CaFeO2 (space group P-421m), (110) surface; r2SCAN meta-GGA; surface energy per unit area 0.97 J m-2
SrLu2O4 (space group Pnma); HSE06 hybrid DFT; calculated band gap 5.30 eV
LaFe2Al10 (space group Cmcm); r2SCAN meta-GGA; calculated band gap 0.00 eV
Sc4GeTe3 (space group Cmmm), gap: HSE06, wavelength: 365, period: 100, width: 30, height: 150; PBEsol, with independent particles; Re(ñ) of the film at 365 nm 3.18; imaginary part of the film's refractive index at 365 nm 1.87
titanium tin silicide Ti6Sn2Si (space group P-62m, no. 189); r2SCAN meta-GGA; net spin moment 0.00 μB per atom
HfTi2N4 (space group Fd-3m); r2SCAN meta-GGA; heat of formation -1.65 eV per atom
luzonite-type In3GaAs4 (space group P-43m, no. 215); G0W0@r2SCAN (with r2SCAN's spin-orbit coupling added); calculated lowest direct energy gap at the G0W0 level including spin–orbit interaction 0.40 eV; calculated E_g,dir − E_g (G0W0+SOC) 0.00 eV
TiTe3 (titanium tritelluride) (space group P21/m, no. 11); r2SCAN+rVV10; electron mean free path–resistivity product λρ_0 27.5 10⁻¹⁶ Ω m²; resistivity–mean free path product along the most favorable axis 13.2 10⁻¹⁶ Ω m²; product of bulk resistivity and mean free path along the least favourable axis 301.3 10⁻¹⁶ Ω m²; spin polarization P of the electric current (P < 0 for minority spin) 0.00 %
strontium palladium oxide Sr2PdO3 (space group Immm, no. 71); HSE06 hybrid DFT; calculated band gap 2.07 eV
Y-Pt-Al compound YPt5Al2 (space group I4/mmm, no. 139), (112) surface; r2SCAN meta-GGA; WF 4.32 eV
Hg2CdTe2Se (space group Cmc21, no. 36), (010) surface; r2SCAN+rVV10; surface energy per unit area 0.28 J m-2
Hf4SiN2 (space group Cmcm, no. 63); r2SCAN meta-GGA; density ρ 12.45 g cm⁻³; ΔE vs. competing phases 85 meV atom⁻¹; E_coh per atom 7.02 eV per atom; DOS at E_F 0.38 per eV per atom
Ca-Au-Sn compound CaAuSn (space group Imm2, no. 44); the Boltzmann equation for a metal (r2SCAN, scaled by Ziman's formula, with PBEsol's spin-orbit correction); electrical resistivity due to phonon scattering at 77 K in the Ziman approximation, using r2SCAN with any correction for spin-orbit interaction 7.21 μΩ-cm
Pr-Pd-Al compound PrPdAl (space group P-62m, no. 189); linear response in PBEsol; electron-phonon mass enhancement parameter λ 0.50
In4AsP3 (space group I-42m, no. 121); an optimally tuned hybrid with spin-orbit coupling; calculated band gap 1.02 eV
BaTi4O9 (space group Pmmn); HSE06 hybrid DFT; phonon thermal conductivity along a at 300 K from the BTE with HSE06 force constants 3.36 W/m-K; b-axis lattice thermal conductivity at 300 K (HSE06, phonon BTE) 1.54 W/m-K; c-axis κ_l at T = 300 K obtained by solving the BTE at the HSE06 level 1.89 W/m-K; thermal-conductivity-weighted median phonon mean free path at 300 K from HSE06 BTE calculations 1.8 nm; isotopically pure mean κ_L at 300 K (HSE06, BTE) 2.28 W/m-K; relative contribution of four-phonon processes to the scattering of heat-carrying modes at 300 K, from the Boltzmann transport equation with HSE06 11.7 % [experimental value: thermal conductivity = 0.02 W/(cm K) (ceramic, 298 K)]
Ta2BC (space group Cmcm, no. 63); r2SCAN meta-GGA; shear modulus μ 180 GPa; modulus of elasticity in tension 449 GPa
La-Rh-Al compound LaRhAl6 (space group P4/mmm, no. 123); r2SCAN meta-GGA; heat of formation -0.59 eV per atom
Ca2Ge3O8 (space group C2/m, no. 12); r2SCAN+rVV10; incompressibility 152 GPa
La4SbTe7 (space group P-4m2); DFT (PBEsol); heat of formation -1.39 eV per atom
CaFe3Ti4O12 (space group Im-3); Meep, on r2SCAN+U with the gap of HSE06; polarization extinction ratio (PER) of the wire grid at 365 nm 6.2 dB; 365 nm transmittance as a wire-grid polarizer 85 %
ZnSiAsP (space group I212121, no. 24), temperature: 1000; PET-MAD, by classical dynamics at 300 K; linear expansion coefficient α at 300 K from uMLIP molecular dynamics 7.9 ×10⁻⁶ K⁻¹
ordered inverse spinel manganese orthotitanate; HSE06 hybrid DFT; calculated E_g (direct) 2.73 eV
bismuth scandium oxide BiScO4 (space group I41md, no. 109); G0W0 with spin-orbit coupling; calculated band gap 1.72 eV